1. hydroxylated α-Al$_2$O$_3$(0001), with 15.3 bridging OH per nm², reaction O-H* + ZnMe2 → O-ZnMe* + CH4 (first ligand exchange), periodic cell with a 1.37 nm² cross section: transition-state theory on rev-vdW-DF2//r2SCAN+rVV10 (remark: r2SCAN+rVV10 missed its lab check on barriers) base-10 logarithm of the forward reaction rate constant (s⁻¹) from the adsorbed complex at 300 °C 7.3, base-10 logarithm of the forward reaction rate constant (s⁻¹) from the adsorbed complex at 400 °C 8.1
2. pristine (110) facet of Mo, ordered monolayer of C6H6O (R-OH → RO* + ½ H2, R = phenyl): rev-vdW-DF2 (remark: this kind of calculation missed its lab check; at one density or more, a ring has leant over, and binds through its carbons) grafting density σ with minimum energy per molecule (σ = 3.58, 4.09 or 4.77) 4.09 molecules/nm²
3. α-cristobalite SiO2(101) with 4.9 single silanols per nm², one impact of a neutral 50 eV Ar atom, incident along the normal, on a line that passes 0.60 Å from H 0.1 Å above the top and 1.31 Å from O 0.3 Å below the top, slab at 0 K: r2SCAN molecular dynamics (remark: the total energy wasn't well conserved; one trajectory, not a mean) maximum recoil energy of any Si target atom 1.83 eV, maximum recoil energy of any O target atom 8.35 eV, maximum recoil energy of any H target atom 4.39 eV
4. diamond-cubic germanium, complex of interstitial O and a substitutional S impurity, at the measured lattice, charge +2, Cs symmetry, local vibrational mode: the 3rd highest of 3: hybrid DFT (HSE06) harmonic vibrational frequency (64-site supercell, single k-point) 314 cm^-1
5. the transition state for diffusion of F into the Ru/Si-terminated CsCl-type RuSi(110) surface, 1.4 F atoms/nm², between its most stable site on the surface and that up to 2.15 Å deep: rev-vdW-DF2 (remark: rough, as the saddle is mainly a motion of other atoms; the saddle leads to a state with a displaced host atom) lower of the two F vibrational frequencies perpendicular to the path (host atoms fixed) 264 cm^-1, wavenumber ν̃ of the higher of two localised F modes across the path in a static lattice 588 cm^-1
6. reaction CH$_3$C(O)$_2$CHC(CH$_2$)O* + O* → CH$_3$C(O)$_2$CHC(CH)O* + OH* on the Ir(100) surface: rev-vdW-DF2 (remark: not checked against measurements) surface reaction energy ΔE, each adsorbate in its own cell -0.04 eV
7. the reaction IrF6* → IrF5* + F* on Si-terminated IrSi(011) (axes b < a < c) precovered with 3.8 N(CH3)2 per nm², 1.57 nm² cell: RPBE//rev-vdW-DF2 (remark: the layer rearranges into a higher form than its reference, and a lower one may exist) activation barrier relative to the adsorbed reactant 0.73 eV
8. hydroxylated monoclinic HfO2(-111), with 2.3 terminal OH and 2.3 bridging OH per nm², C atom (bonded to H, C and 2 Co) of intact adsorbed dicobalt hexacarbonyl tert-butylacetylene, coverage 0.76 per nm²: HSE06 ΔSCF on r2SCAN+rVV10 geometries (remark: its lab check passed, but had no case like this; less sure, as electrons probably drifted into a level that the hole pulls down) C 1s core ionization energy (relative to the vacuum level of the surface with no adsorbate, calibrated using one experimental peak) 289.91 eV
9. trivalent Si center back-bonded to two N atoms and one O atom near the Si(001)/Si$_2$N$_2$O interface, 3.5 Å into the amorphous Si2N2O from interface 1, total charge 0, reaction: Si• + HF → Si-F + H: RPBE (remark: one path at one site in one model; an end point may not be fully relaxed; not checked against measurements) reaction energy for infinitely separated reactants and products -0.22 eV
10. β-Si3N4(0001) with 6.0 Si-H and 6.0 NH per nm², reacted HBr (split into Br (with no bond to the surface) and H (on N)), coverage 0.67 per nm²: r2SCAN on r2SCAN+rVV10 geometries (remark: other products may be lower) E$_{vac}$(with adsorbate) − E$_{vac}$(without adsorbate) 1.04 eV
11. AlF adsorbed on the Al-terminated Ni$_2$Al$_3$(10-11) surface: rev-vdW-DF2 (remark: this method missed its lab check) ΔE$_{ads}$ (negative for stable adsorption) -2.02 eV, formation energy relative to Al(s), HF(g) and H$_2$(g) -1.97 eV
12. OsAl in Pm-3m, free-standing [100] nanowire (d = 1.47 nm), wire stoichiometry Al$_{19}$Os$_{19}$, 38 atoms in the 1D unit cell: DFT (r2SCAN) (remark: magnetic here, unlike the bulk, perhaps spuriously) average change in bond distances from the unrelaxed bulk cut to the optimized geometry -0.8 %, greatest width of the nanowire between atomic centres 13.9 Å